Calculated properties

Formula, Symmetry, System, Method, Remark, Local spin population from Voronoi analysis [electrons]
HfO2, Pca21, "Ti on Hf's site next to a vacancy of O, charge -1, spin 1/2, on the O site with 4 Hf at a mean 2.18 Å, about C1 symmetry, nucleus: Hf with 6 O at 2.04 to 2.21 Å, 3.35 Å from the atom with the most spin", DD-PBE0 on HSE06 geometries, the electron may be partly the host's own, 0.017
4H-SiC, P63mc, "Al on Si's site next to Al on Si's site, 4H polytype, charge 0, spin 1, on the quasi-cubic site of Si and the quasi-cubic site of Si, about Cs symmetry, nucleus: Si with 4 C at 1.84 to 1.89 Å, 1.84 Å from the atom with the most spin", DD-PBE0 on HSE06 geometries, the ground state is unsure; probably depends on the cell's size, 0.007